Bi3Au2(0001) (P63/mmc, No. 194) (20.0 Å film) was studied in DFT-r2SCAN, where its average DOS within approximately ±0.2 eV of the Fermi level equals 0.485 states/eV per atom. In_Ca (q = 0) in In5PdCa (P4/mmm, No. 123) (28-atom cell) was studied in DFT-PBEsol, where its average DOS within approximately ±0.4 eV of the Fermi level equals 0.386 states/eV per atom. Within PBEsol+SOC, Bi2Ni2CeLa (P-4m2, No. 115) is found to have a total magnetic moment per atom of 0.1 μB/atom. Within r²SCAN+rVV10, an isolated sheet of ScSbSe3 is found to have a VBM depth below vacuum of 5.6 eV.